First-principles data

- Mn-V-Co-Al compound MnVCo6Al4 [#139]: PET-OMat-S (machine-learned potential) G_VRH 98.04 GPa, isotropic Young's modulus in the Voigt–Reuss–Hill (VRH) scheme 247.7 GPa, max. Γ phonon freq. (computed cell) 371.3 cm⁻¹, alloy formation enthalpy from the P4/mmm parent compounds MnCo3Al2 and VCo3Al2 -19.58 meV per atom, ν_VRH 0.263, aggregate compressional wave velocity V_P 6.751 km/s
- AgHgAlTe3 (silver mercury aluminum telluride) [#8]: PET-OMat-S+D3(BJ) (machine-learned potential) G_VRH 13.07 GPa, isotropic Young's modulus in the Voigt–Reuss–Hill (VRH) scheme 35.73 GPa, ν_VRH 0.366, aggregate compressional wave velocity V_P 3.145 km/s, transverse acoustic velocity v_T in polycrystalline form 1.444 km/s, θ_D from elastic constants 153.1 K
- BaVBiO6 (barium vanadium bismuth oxide) [#149]: PBEsol G_VRH 25.57 GPa, isotropic Young's modulus in the Voigt–Reuss–Hill (VRH) scheme 69.60 GPa, elastic stiffness c11 168.6 GPa, elastic stiffness c12 112.3 GPa, elastic stiffness c13 46.08 GPa
- SbRuF6 [#148]: PET-OMat-S (machine-learned potential) G_VRH 15.29 GPa, isotropic Young's modulus in the Voigt–Reuss–Hill (VRH) scheme 35.27 GPa, elastic stiffness c11 33.53 GPa, elastic stiffness c12 -3.71 GPa, elastic stiffness c13 16.89 GPa, elastic stiffness c33 45.59 GPa
- Li2InCl3 (lithium indium chloride) [#71]: PET-MAD-S 1.6 (machine-learned potential) G_VRH 12.17 GPa, isotropic Young's modulus in the Voigt–Reuss–Hill (VRH) scheme 31.78 GPa, ν_VRH 0.305, aggregate compressional wave velocity V_P 3.868 km/s, transverse acoustic velocity v_T in polycrystalline form 2.047 km/s, θ_D from elastic constants 241.7 K
- Ca2SeH2 [#139]: PET-OMAD-S (machine-learned potential) G_VRH 25.18 GPa, isotropic Young's modulus in the Voigt–Reuss–Hill (VRH) scheme 66.12 GPa, elastic stiffness c11 169.5 GPa, elastic stiffness c12 11.70 GPa, elastic stiffness c13 3.83 GPa, elastic stiffness c33 154.0 GPa
- Nb-Ru-Al compound NbRuAl2 [#123]: MACE-MPA-0 (machine-learned potential) G_VRH 77.92 GPa, isotropic Young's modulus in the Voigt–Reuss–Hill (VRH) scheme 201.6 GPa, elastic stiffness c11 260.2 GPa, elastic stiffness c12 116.5 GPa, elastic stiffness c13 116.4 GPa, elastic stiffness c33 248.7 GPa
- Co2NiZnN (cobalt nickel zinc nitride) [#123]: PET-OMat-S (machine-learned potential) G_VRH 84.58 GPa, isotropic Young's modulus in the Voigt–Reuss–Hill (VRH) scheme 220.2 GPa, elastic stiffness c11 336.0 GPa, elastic stiffness c12 95.99 GPa, elastic stiffness c13 115.0 GPa, elastic stiffness c33 342.6 GPa
- ordered Mg0.2Hg0.8Se [#119]: PBEsol G_VRH 14.15 GPa, isotropic Young's modulus in the Voigt–Reuss–Hill (VRH) scheme 38.81 GPa, elastic stiffness c11 75.45 GPa, elastic stiffness c12 32.28 GPa, elastic stiffness c13 44.91 GPa, elastic stiffness c33 58.22 GPa
- Rb2LiAgThO4 [Cm]: SG4 G_VRH 21.82 GPa, isotropic Young's modulus in the Voigt–Reuss–Hill (VRH) scheme 57.03 GPa, max. Γ phonon freq. (computed cell) 602.8 cm⁻¹, ν_VRH 0.307, aggregate compressional wave velocity V_P 3.568 km/s, transverse acoustic velocity v_T in polycrystalline form 1.883 km/s
- K2AuH [R-3m]: PET-MAD-S 1.6 (machine-learned potential) G_VRH 8.83 GPa, isotropic Young's modulus in the Voigt–Reuss–Hill (VRH) scheme 21.79 GPa, elastic stiffness c11 21.27 GPa, elastic stiffness c12 6.96 GPa, elastic stiffness c13 10.26 GPa, elastic stiffness c33 27.92 GPa
- In2Al3N3P2 [#160]: PET-OMAD-S (machine-learned potential) G_VRH 39.70 GPa, isotropic Young's modulus in the Voigt–Reuss–Hill (VRH) scheme 106.4 GPa, elastic stiffness c11 158.2 GPa, elastic stiffness c12 77.32 GPa, elastic stiffness c13 73.94 GPa, elastic stiffness c33 248.3 GPa
- Sc3InO (scandium indium oxide) [#221]: PET-OMat-S (machine-learned potential) G_VRH 58.22 GPa, isotropic Young's modulus in the Voigt–Reuss–Hill (VRH) scheme 145.2 GPa, elastic stiffness c11 166.1 GPa, elastic stiffness c12 60.20 GPa, elastic stiffness c44 62.01 GPa, ν_VRH 0.247
- Hg7S2Se2Te3 [#160]: Stillinger-Weber (force field) G_VRH 16.35 GPa, isotropic Young's modulus in the Voigt–Reuss–Hill (VRH) scheme 44.17 GPa, elastic stiffness c11 70.86 GPa, elastic stiffness c12 38.18 GPa, elastic stiffness c13 36.79 GPa, elastic stiffness c33 79.41 GPa
- AgCuCdSiSe4 [#82]: PET-OMat-S (machine-learned potential) G_VRH 19.85 GPa, isotropic Young's modulus in the Voigt–Reuss–Hill (VRH) scheme 53.06 GPa, elastic stiffness c11 71.97 GPa, elastic stiffness c12 48.22 GPa, elastic stiffness c13 44.84 GPa, elastic stiffness c33 68.52 GPa
- ZrTiPd2Cu2Al2 [#115]: PET-MAD-S 1.6 (machine-learned potential) G_VRH 46.30 GPa, isotropic Young's modulus in the Voigt–Reuss–Hill (VRH) scheme 125.5 GPa, elastic stiffness c11 220.4 GPa, elastic stiffness c12 83.65 GPa, elastic stiffness c13 127.3 GPa, elastic stiffness c33 179.2 GPa
- Fe-Al-Pb compound Fe3Al2Pb [#164]: PET-OMat-S (machine-learned potential) G_VRH 60.87 GPa, isotropic Young's modulus in the Voigt–Reuss–Hill (VRH) scheme 159.0 GPa, elastic stiffness c11 245.8 GPa, elastic stiffness c12 102.9 GPa, elastic stiffness c13 101.9 GPa, elastic stiffness c33 157.4 GPa
- GaAl3P3Sb [#156]: rev-vdW-DF2 G_VRH 38.74 GPa, isotropic Young's modulus in the Voigt–Reuss–Hill (VRH) scheme 98.01 GPa, elastic stiffness c11 123.5 GPa, elastic stiffness c12 47.15 GPa, elastic stiffness c13 32.71 GPa, elastic stiffness c33 153.8 GPa
- Pb3SnS2Se2 [#166]: MACE-MPA-0 (machine-learned potential) G_VRH 22.34 GPa, isotropic Young's modulus in the Voigt–Reuss–Hill (VRH) scheme 57.84 GPa, elastic stiffness c11 75.98 GPa, elastic stiffness c12 28.17 GPa, elastic stiffness c13 37.72 GPa, elastic stiffness c33 63.03 GPa
- Mn-Fe-Pt compound Mn2FePt9 [#164]: PET-OMat-S (machine-learned potential) G_VRH 76.14 GPa, isotropic Young's modulus in the Voigt–Reuss–Hill (VRH) scheme 202.3 GPa, elastic stiffness c11 315.8 GPa, elastic stiffness c12 145.7 GPa, elastic stiffness c13 128.0 GPa, elastic stiffness c33 332.5 GPa
- MgY3C [Pm-3m]: MACE-MPA-0 (machine-learned potential) G_VRH 38.72 GPa, isotropic Young's modulus in the Voigt–Reuss–Hill (VRH) scheme 96.83 GPa, elastic stiffness c11 108.6 GPa, elastic stiffness c12 42.62 GPa, elastic stiffness c44 43.08 GPa, ν_VRH 0.250
- Ta-Hf-W compound Ta2HfW5 [#115]: SevenNet-l3i5 (machine-learned potential) G_VRH 47.16 GPa, isotropic Young's modulus in the Voigt–Reuss–Hill (VRH) scheme 133.4 GPa, elastic stiffness c11 336.1 GPa, elastic stiffness c12 228.7 GPa, elastic stiffness c13 229.1 GPa, elastic stiffness c33 298.7 GPa
- ordered Si0.5Ge0.5 [#24]: r²SCAN G_VRH 63.00 GPa, isotropic Young's modulus in the Voigt–Reuss–Hill (VRH) scheme 151.3 GPa, ν_VRH 0.201, empirically predicted hardness H_V 9.513 GPa, aggregate compressional wave velocity V_P 6.555 km/s
- MgZn2AsClI2 [Pm]: PBEsol G_VRH 11.25 GPa, isotropic Young's modulus in the Voigt–Reuss–Hill (VRH) scheme 29.23 GPa, max. Γ phonon freq. (computed cell) 302.6 cm⁻¹, alloy formation enthalpy from the Pm parent compounds Zn3AsClI2 and Mg3AsClI2 -39.87 meV per atom, ν_VRH 0.300, aggregate compressional wave velocity V_P 3.055 km/s
- KCdSb [P4/nmm]: PET-OMAD-S (machine-learned potential) G_VRH 12.80 GPa, isotropic Young's modulus in the Voigt–Reuss–Hill (VRH) scheme 32.34 GPa, elastic stiffness c11 49.37 GPa, elastic stiffness c12 10.37 GPa, elastic stiffness c13 13.34 GPa, elastic stiffness c33 34.38 GPa
- Mg2GeSe4 [Fd-3m]: SevenNet-0+D3(BJ) (machine-learned potential) G_VRH 19.03 GPa, isotropic Young's modulus in the Voigt–Reuss–Hill (VRH) scheme 52.01 GPa, elastic stiffness c11 85.74 GPa, elastic stiffness c12 54.69 GPa, elastic stiffness c44 21.80 GPa, ν_VRH 0.367
- Mg3BN3 [#123]: PBEsol G_VRH 51.74 GPa, isotropic Young's modulus in the Voigt–Reuss–Hill (VRH) scheme 135.8 GPa, elastic stiffness c11 281.7 GPa, elastic stiffness c12 23.37 GPa, elastic stiffness c13 51.79 GPa
- Mo2CuC (molybdenum copper carbide) [#194]: SevenNet-l3i5 (machine-learned potential) G_VRH 57.88 GPa, isotropic Young's modulus in the Voigt–Reuss–Hill (VRH) scheme 157.9 GPa, elastic stiffness c11 238.0 GPa, elastic stiffness c12 141.9 GPa, elastic stiffness c13 174.8 GPa, elastic stiffness c33 317.1 GPa
- Zr3Pd4Bi2As2 (zirconium palladium bismuth arsenide) [#121]: PBEsol G_VRH 36.91 GPa, isotropic Young's modulus in the Voigt–Reuss–Hill (VRH) scheme 99.62 GPa, elastic stiffness c11 147.7 GPa, elastic stiffness c12 88.23 GPa, elastic stiffness c13 93.66 GPa, elastic stiffness c33 145.5 GPa
- TaNb3CN [#44]: PET-OMAD-S (machine-learned potential) G_VRH 77.70 GPa, isotropic Young's modulus in the Voigt–Reuss–Hill (VRH) scheme 207.6 GPa, ν_VRH 0.336, aggregate compressional wave velocity V_P 5.656 km/s, transverse acoustic velocity v_T in polycrystalline form 2.810 km/s, θ_D from elastic constants 392.8 K
- BaCdBiBr [R-3m]: PET-OMAD-S (machine-learned potential) G_VRH 10.52 GPa, isotropic Young's modulus in the Voigt–Reuss–Hill (VRH) scheme 28.27 GPa, elastic stiffness c11 52.40 GPa, elastic stiffness c12 22.63 GPa, elastic stiffness c13 21.28 GPa, elastic stiffness c33 38.22 GPa
- CdHg4Se4Te [#44]: Stillinger-Weber (force field) G_VRH 18.92 GPa, isotropic Young's modulus in the Voigt–Reuss–Hill (VRH) scheme 50.30 GPa, ν_VRH 0.329, aggregate compressional wave velocity V_P 3.102 km/s, transverse acoustic velocity v_T in polycrystalline form 1.565 km/s, θ_D from elastic constants 169.6 K